Simulation summary

| formula | symmetry | case | functional | remark | result |
|---|---|---|---|---|---|
| TaW2MoSe8 | #8 | tellurium incorporated on the selenium sublattice (site 8 of 8), 6.25% Te | r2SCAN+D3(BJ) | - | unit-cell parameter a 26.77 Å; b-axis length 3.352 Å; lattice parameter c 5.809 Å; average of the 3 shortest interatomic distances from the doping site 2.728 Å; change in average atomic volume 1.728 % |
| SiGe2 | #20 | - | GFN1-xTB (tight binding) | - | Debye temperature from elastic constants 349.9 K |
| (100) Zr3Cr2N5 surface | #12 | 4.4 Å film | PBEsol | - | net magnetic moment μ 0.29 Bohr magnetons per atom |
| HfZr3Zn8 | P3m1 | - | r2SCAN | - | unit-cell parameter a 5.214 Å; lattice parameter c 8.349 Å |
| UBiTe | P4/nmm | - | PBEsol | - | formation energy -0.31 eV per atom |
| Hf5VC2N4 | P3m1 | neutral C vacancy (next to 3 Hf and 3 V), 48-atom cell, from the pure elements | r2SCAN+rVV10 | doubtful: the cells may be in different spin or electronic states, so their differences needn't come from the stated change | formation energy E_f 1.13 eV |
| Cd4S3Se | #115 | bismuth incorporated on the cadmium sublattice (next to 2 S and 2 Se), 1 in 16 | r2SCAN+rVV10+SOC | - | theoretical widest DOS gap near the Fermi level EF 1.178 eV; theoretical E_LUMO − E_HOMO 0.000 eV |
| CrCo2Zn2 | #139 | neutral hydrogen interstitial, 25-atom cell, from the pure elements | PBEsol | - | formation energy E_f 0.00 eV |
| ilmenite-type nickel titanium oxide | - | bismuth incorporated on the titanium sublattice, 12.5% Bi | PBEsol | not the ground state | unit-cell parameter a 5.070 Å; lattice parameter c 13.58 Å; average of the 6 shortest interatomic distances from the doping site 2.249 Å; change in average atomic volume 2.952 % |
| PdCu2Se4 | #74 | neutral selenium vacancy defect (next to 2 Cu and 2 Pd), 28-atom cell, from the pure elements | r2SCAN | - | formation energy E_f 0.91 eV |
| Y2IrNi | #225 | hafnium incorporated on the yttrium sublattice, 1 in 16 | BEEF-vdW | doubtful: it includes the strain energy of another functional's geometry | ΔE_sub -0.03 eV |
| MnFeRhSi | F-43m | - | PBEsol | - | mass per unit volume 8.541 g/cm^3; average nearest-neighbor distance 2.481 Å; mean Fe–neighbor distance (8 nearest neighbors) 2.481 Å; mean Rh–neighbor distance (8 nearest neighbors) 2.481 Å |